Calculated properties

[r2SCAN on r2SCAN+rVV10 geometries] clean Rh(111), intact adsorbed HNEtMe, coverage 1.01 per nm²: work function with the adsorbate present = 3.92 eV
[r2SCAN on r2SCAN+rVV10 geometries] clean Cu(111), adsorbed product of the step TaCl5 → TaCl4* + Cl*, coverage 1.14 per nm² (remark: the product may have lower forms): work function with the adsorbate present = 5.04 eV
[r2SCAN on r2SCAN+rVV10 geometries] clean Co(0001), intact adsorbed NMe3, coverage 1.19 per nm²: work function with the adsorbate present = 3.71 eV
[r2SCAN on r2SCAN+rVV10 geometries] bare C54-TiSi2(001), reacted Mo(CO)6 (split into C6MoO5 (on Si and Ti) and O (on Si and Ti)), coverage 0.64 per nm² (remark: the thin slab distorts; the surface is metastable, as it has a lower form; other products may be lower): work function with the adsorbate present = 4.52 eV
[r2SCAN on r2SCAN+rVV10 geometries] bare Mo(110), reacted SiBr4 (split into BrSi (on Mo) and 3 × Br (on Mo)), coverage 0.89 per nm² (remark: other products may be lower): work function with the adsorbate present = 4.71 eV
[r2SCAN on r2SCAN+rVV10 geometries] clean Pt(111), adsorbed product of the step N2H4 → NHNH2* + H* (N2H4 dissociates at a bond to H), coverage 0.94 per nm² (remark: the program warned about the relaxation's electronic state; the product may have lower forms): work function with the adsorbate present = 4.53 eV
[r2SCAN on r2SCAN+rVV10 geometries] clean Al(111), adsorbed product of the step WCl4* → WCl3* + Cl* (earlier: WCl5 dissociates at its bond to Cl), coverage 0.91 per nm² (remark: the product may have lower forms): work function with the adsorbate present = 4.82 eV
[r2SCAN on r2SCAN+rVV10 geometries] clean Ru(0001), intact adsorbed SiMeCl3, coverage 0.99 per nm² (remark: at best metastable, as a reacted form is lower): work function with the adsorbate present = 4.11 eV
[r2SCAN on r2SCAN+rVV10 geometries] bare NiAl(110) surface, intact adsorbed Ta(NMe2)5, coverage 1.08 per nm²: work function with the adsorbate present = 3.96 eV
[r2SCAN on r2SCAN+rVV10 geometries] bare TiN(100) surface, adsorbed product of the step TiCl4 → TiCl3* + Cl*, coverage 0.86 per nm² (remark: not fully relaxed in its magnetic state; the product may have lower forms): work function with the adsorbate present = 4.10 eV
[r2SCAN on r2SCAN+rVV10 geometries] W(110) slab with a p(2×1) array of O adatoms in threefold-coordinated hollows (½ monolayer), adsorbed product of the step MeOH → OMe* + H* (MeOH dissociates at a bond to H), coverage 0.88 per nm² (remark: the product may have lower forms): work function with the adsorbate present = 4.63 eV
[r2SCAN on r2SCAN+rVV10 geometries] bare CoSi2(111), ending in a Si-Co-Si trilayer, reacted MoOCl4 (split into Cl2MoO (on Co and Si), Cl (on Si) and Cl (on Co and Si)), coverage 0.91 per nm² (remark: other products may be lower): work function with the adsorbate present = 5.54 eV